First-principles data

HfO2 (Pca2_1), Zr_Hf–Sc_Hf, charge 0, spin 1/2, about C1 symmetry, nucleus: Sc with 7 O at 2.11 to 2.30 Å, part of the defect, 2.16 Å from the atom with the most spin
functional: HSE06
remark: transition-metal guests' couplings missed their lab check; the electron may be partly the host's own
weakest principal component of the scandium-45 hyperfine interaction: -14.1 MHz
middle-magnitude principal ⁴⁵Sc HFCC: -14.6 MHz
principal ⁴⁵Sc hyperfine coupling constant (largest in magnitude): -15.2 MHz
core spin-polarisation part of the isotropic HFCC of scandium-45: 1.43 MHz

acetic acid-aided breaking of the Si-N bond in Si(NHSiH3)2F-NHSiH3, a cluster representing silicon nitride, by water in aqueous solution, 1 M etchant, 3 more waters treated explicitly, associative channel
functional: ωB97M-V/SMD//B3LYP-D4
remark: this method missed its lab check; the change with temperature is unreliable; ωB97M-V's Si-N barriers are far below those from measured etch rates
maximum Gibbs energy rise from the reactants or any minimum to a later transition state at 80 °C: 52.5 kJ mol⁻¹
log10 k (Eyring, per bond, k in s⁻¹, 80 °C, 1 M etchant): 5.1

aqueous oxidation of the Si-Si bond of SiH3-SiH3 (a cluster model of silicon) by peracetic acid with HF, one-step oxidation by 1 molar preassociated etchant with 3 added explicit waters
functional: LC-ωPBE-D3(BJ)/SMD//B3LYP-D4
remark: this method missed its lab check
relative Gibbs energy of the pre-reactive complex (25 °C, separated reactants as zero): 25.5 kJ mol⁻¹

short-circuited TaN(111)/Pca2_1-Hf0.5Zr0.5O2(001)/TaN(111) heterostructure with each electrode terminated by its Ta plane, 8 cation planes thick, ordered alloy, rock-salt TaN strained to fit the film, abrupt single-domain model, polarization counted from cubic fluorite, with 1 O removed for each outermost cation at its top interface, polarized away from the top interface, planes counted from the interface that the polarization points away from
functional: r²SCAN+rVV10
remark: not checked against measurements
Bader charge averaged over the cations in cation plane 7: 2.66 e
Bader charge averaged over the cations in cation plane 8: 2.17 e

Ru(CH2CHCHCH2)(PhEt) adsorbed on Ru(0001) precovered with 7.5 H per nm², 1.59 nm² cell, PhEt: ethylbenzene
functional: rev-vdW-DF2
remark: a bond is so stretched that an adsorbate may be little more than its pieces
maximum Ru-C bond length within the adsorbate: 2.22 Å

bare (10-10) face of GaN, surface N atom (bonded to 3 Ga, and to Mg of the adsorbate; level with the adsorbate-free surface's top heavy atom) beside intact adsorbed MgCp2, 1.01 nm⁻² coverage
functional: PBEsol ΔSCF on r²SCAN+rVV10 geometries
remark: its lab check passed, but had no case like this; partly dissociated, with a bond stretched by over 18%
binding energy Eb of the nitrogen 1s level with respect to the vacuum level of the surface without adsorbates (calibrated to one measured line): 401.61 eV
N 1s BE shift from the substrate signal: -0.47 eV

hexagonal La2O3 (P-3m1), Sb on La's site, net spin 0 μB at charge +2 and 1 μB at charge +1, in a metastable form at charge +2
functional: DD-r²SCAN
remark: one charge is never the lowest (negative U); from an extrapolated curve; such barriers missed their lab check, and real ones can be far lower
ΔEb for electron capture, q = +2 (classical, from potential energy curves along the configuration coordinate): 0.55 eV

a-In–Ga–Zn–O with cation ratio In:Ga:Zn = 1:3:6, Zn atom (bonded to 3 O; to 5 O without the defect; 2.56 Å from the defect) at an O vacancy (charge +2; the missing O was bonded to 1 Ga and 3 Zn; nearest metals Zn at 2.2 Å, Ga at 2.3 Å, Zn at 2.5 Å, Zn at 2.6 Å and Ga at 3.1 Å)
functional: HSE06 on r²SCAN geometries
remark: such values missed their lab check; a learned potential made the glass; includes a lasting rearrangement of the glass
⁶⁷Zn NQCC (C_Q): 40.2 MHz

N on O's site in amorphous Ga-Zn oxide (Ga:Zn = 1:1), mean over sites, Fermi level at the conduction band minimum, against ½N2 and ½O2
functional: DD-PBE0
remark: a learned potential made the glass; not checked against measurements, and a related check on crystals missed
E_form, charge state +1: 6.82 eV
E_form, charge state -1: 2.90 eV

θ-Al2O3 (C2/m), F on O's site next to F on O's site, in its lowest form at each charge
functional: HSE06
remark: the supercell may bias an open shell's anisotropy; not checked against measurements
change in charged-state formation energy at EF = VBM, q = -1, hydrostatic ΔV/V = -1.5%: 172 meV
change in charged-state formation energy at EF = VBM, q = -1, hydrostatic ΔV/V = +1.5%: -172 meV
formation enthalpy change of the defect in charge state -1 with -2% equibiaxial strain in the (001) plane, Fermi energy at the valence-band edge: 104 meV
formation enthalpy change of the defect in charge state -1 with +2% equibiaxial strain in the (001) plane, Fermi energy at the valence-band edge: -129 meV
change in defect formation energy at -1% strain under uniaxial stress along [100], charge state -1, Fermi level at the VBM: 32 meV
change in defect formation energy at +1% strain under uniaxial stress along [100], charge state -1, Fermi level at the VBM: -30 meV

additional Ni atom in BPSG containing three B and two P atoms for every 14 Si atoms, +1 charge state, Fermi level at the middle of the gap, averaged over supercells using the most stable site in each
functional: r2SCAN
remark: not checked against measurements; the glass is a bond-switching model
solution energy referenced to bulk Ni: 1.64 eV
E_sol (ref. free Ni atom): -2.95 eV

Cl/Mo(110) at a coverage of 10.7 atoms/nm², recoil ejection of Cl from the surface, 3.488 eV Cl recoil perpendicular to and away from the surface, outermost site, 1 Cl–Mo surface bond, cell area 0.84 nm², 0 K, one run
functional: r²SCAN molecular dynamics
m(Cl) within the atomic spheres at t = 13.78 fs: 0.00 μ_B
m(Cl) within the atomic spheres at t = 25.92 fs: 0.00 μ_B
m(Cl) within the atomic spheres at t = 43 fs: 0.00 μ_B
m(Cl) within the atomic spheres at t = 63.5 fs: 0.00 μ_B
m(Cl) within the atomic spheres at t = 83.49 fs: 0.00 μ_B
m(Cl) within the atomic spheres at t = 110.01 fs: 0.37 μ_B

interstitial Si near the interface of SiO2 on Si(001) (model 3), 1.0 Å into the amorphous SiO2 from interface 1, bonded to 3 O at charge +2, bonded to 1 H + 3 Si at charge 0
functional: HISS
remark: one site in one model; one charge is only metastable; includes a wider rearrangement of the stack; the defect moves or rebonds away from this site; the same calculation in HSE06 missed its lab check
thermodynamic transition level ε(+2/0) relative to the Si valence band maximum: -0.63 eV
thermodynamic transition level ε(+1/0) relative to the Si valence band maximum: -1.11 eV

capacitor stack at 0 V (film: wurtzite Al0.75Y0.25N (0001), both electrodes: Co (0001)), 8 cation planes thick, ordered alloy with zigzag chains of the rarer cation, hcp Co strained to fit the film, abrupt single-domain model, at the interface that the polarization points toward
functional: r²SCAN+rVV10
remark: not checked against measurements
areal density of contacts between nitrogen in the film and cobalt in the electrode: 2.7 per nm²
minimum d(N–Co) across the interface (film N, electrode Co): 2.34 Å
average contact length d_avg from nitrogen in the film to cobalt in the electrode: 2.34 Å
areal density of contacts between aluminum in the film and cobalt in the electrode: 18.8 per nm²
minimum d(Al–Co) across the interface (film Al, electrode Co): 2.52 Å
average contact length d_avg from aluminum in the film to cobalt in the electrode: 2.69 Å

amorphous In-Ga mixed oxide with a molar In-to-Ga ratio of 2:1, In atom (neighbours O at 2.04, 2.13, 2.24, 2.27 and 2.30 Å; H at 1.84 Å; nearest metal In at 3.18 Å; 1.84 Å from the defect) at interstitial H (charge -1; as H on metal; nearest metals In at 1.8 Å, In at 2.0 Å, Ga at 2.7 Å, In at 3.5 Å and In at 3.6 Å)
functional: HSE06 ΔSCF on r²SCAN geometries
remark: not checked against measurements; a learned potential made the glass; usually not the lowest form at this charge; includes a lasting rearrangement of the glass; without the cell's charged background, about 0.2 eV higher per unit of positive charge
EB(In 3d) − ⟨EB(In 3d, defect-free film)⟩: -0.24 eV

CCHCC adsorbed on Al/Ru-terminated RuAl(110)
functional: RPBE//rev-vdW-DF2
remark: the same calculation in rev-vdW-DF2 missed its lab check
reaction energy of formation from gaseous CH4 and gaseous H2: 6.48 eV